Computed values

| formula | space group | case | method | q$_{Bader}$(O) for one atom 4.8 Å from the defect center [e] |
|---|---|---|---|---|
| HfZrO4 | Pc | Ti on Hf's site next to interstitial H, polar orthorhombic phase, Hf and Zr in alternate (001) planes, charge +1 | DFT-r2SCAN | -1.34 |